Calculated properties

transition-state theory on optB88-vdW//r2SCAN+rVV10 gives bis(ethylbenzene)molybdenum adsorbed on a full inhibitor layer of bis(dimethylamino)dimethylsilane (bound by SiMe2(NMe2)2 + H* → SiC4H12N* + C2H7N; 2.1 per nm²) on amorphous SiO2 with 4.1 OH per nm² (1.45 nm² cell, gas at 10 Pa) (remark: not checked against measurements; one patch of a glass that a learned potential made; the slab has a lower form; with estimated vibrations) a log10 of the equilibrium fractional coverage of the molecular (non-dissociated) precursor state at 250 °C, ignoring its reactions of -5.2.
transition-state theory on r2SCAN+rVV10 gives HfCl4 adsorbed on a full inhibitor layer of p-toluidine (bound by toluidine → C7H8N* + ½ H2; 2.0 per nm²) on clean (110) facet of W (1.48 nm² slab cell, gas phase at 10 Pa) (remark: not checked against measurements; with estimated vibrations) a log10 of the equilibrium fractional coverage of the molecular (non-dissociated) precursor state at 250 °C, ignoring its reactions of -1.4.
transition-state theory on ωB97M-V//r2SCAN+rVV10 predicts that H2 adsorbed on amorphous Al2O3 surface with 7.2 OH groups per nm² after bis(ethylcyclopentadienyl)ruthenium reacts with O-H* to form O-Ru(EtCp)* and release ethylcyclopentadiene (1.11 nm² slab cell, gas phase at 10 Pa) (remark: not checked against measurements; one patch of a glass that a learned potential made; the adsorbed molecule has a nearly broken bond; the slab has a lower form) has a log10 of the equilibrium fractional coverage of the molecular (non-dissociated) precursor state at 250 °C, ignoring its reactions of -9.4.
transition-state theory on optB88-vdW//r2SCAN+rVV10 gives bis(ethylcyclopentadienyl)ruthenium adsorbed on a full inhibitor layer of pyridine (bound by pyridine → pyridine*; 2.5 per nm²) on bare Ru(0001) (1.57 nm² cell, gas at 10 Pa) (remark: not checked against measurements; with estimated vibrations) a log10 of the equilibrium fractional coverage of the molecular (non-dissociated) precursor state at 250 °C, ignoring its reactions of -5.0.
transition-state theory on ωB97M-V//r2SCAN+rVV10 predicts that pyridine adsorbed on a-Ta2O5 (4.7 OH/nm²) (1.27 nm² slab cell, gas phase at 10 Pa) (remark: not checked against measurements; one patch of a glass that a learned potential made; the slab has a lower form) has a log10 of the equilibrium fractional coverage of the molecular (non-dissociated) precursor state at 250 °C, ignoring its reactions of -0.1.
transition-state theory on r2SCAN+rVV10 gives MoCl5 adsorbed on a full inhibitor layer of trichloro(propyl)silane (bound by Si(nPr)Cl3 + H* → SiC3H7Cl2* + HCl; 2.6 per nm²), less one molecule per cell, on NH2/NH-terminated amorphous Si3N4 (4.3 NH2/nm², 4.3 NH/nm²) (1.16 nm² slab cell, gas phase at 10 Pa) (remark: not checked against measurements; one patch of a glass that a learned potential made; the slab has a lower form; with estimated vibrations) a log10 of the equilibrium fractional coverage of the molecular (non-dissociated) precursor state at 400 °C, ignoring its reactions of -9.7.
transition-state theory on r2SCAN+rVV10 gives trichloro(cyclopentadienyl)hafnium adsorbed on a full inhibitor layer of (dimethylamino)trimethylsilane (bound by SiMe3(NMe2) + H* → SiC3H9* + C2H7N; 2.5 per nm²) on amorphous HfO2 with 6.7 OH per nm² (1.19 nm² cell, gas at 10 Pa) (remark: not checked against measurements; one patch of a glass that a learned potential made; with estimated vibrations) a log10 of the equilibrium fractional coverage of the molecular (non-dissociated) precursor state at 250 °C, ignoring its reactions of -7.5.